Computed values

r2SCAN gives AlGaZnSe₄ (I4̄, No. 82) a volume of 24.2 Å³ per atom.
r2SCAN gives AlEuH₅ (P2₁2₁2₁, No. 19) a volume of 10.0 Å³ per atom.
r2SCAN gives Sc₈CP₃S₃ (R3̄m, No. 166) a volume of 18.7 Å³ per atom.
r2SCAN predicts that Pt₅Ti₄Mg (P4/mmm, No. 123) has a volume of 15.4 Å³ per atom.
r²SCAN+U predicts that AcCrP₂O₈ (P3̄, No. 147) has a volume of 12.4 Å³ per atom.
r2SCAN gives Np₃CdRb₄O₁₂ (Im3̄m, No. 229) a volume of 15.8 Å³ per atom.
r²SCAN+rVV10 gives In₃MgK₃Br₈ (R3̄m, No. 166) a volume of 36.3 Å³ per atom.
r2SCAN predicts that PtNi₂Zr (I4̄m2, No. 119) has a volume of 14.2 Å³ per atom.
r2SCAN predicts that CdKRb₂F₆ (P2₁/c, No. 14) has a volume of 19.0 Å³ per atom.
r2SCAN predicts that Ca2AuZnN (P21/m) has a volume of 19.2 Å³ per atom.
r²SCAN+rVV10 predicts that CrZrTe4 (P2/m) has a volume of 28.6 Å³ per atom.
r2SCAN predicts that SnInAu₆ (I4/mmm, No. 139) has a volume of 19.2 Å³ per atom.
r²SCAN+rVV10 gives Y₃CTe₂ (Immm, No. 71) a volume of 24.6 Å³ per atom.
r2SCAN predicts that Ba2AuAl7 (P4mm) has a volume of 23.2 Å³ per atom.
r2SCAN predicts that Ti2Nb3Zn2 (C2/m) has a volume of 16.7 Å³ per atom.
r²SCAN+U+rVV10 predicts that MnTlSbCl₆ (P312, No. 149) has a volume of 29.7 Å³ per atom.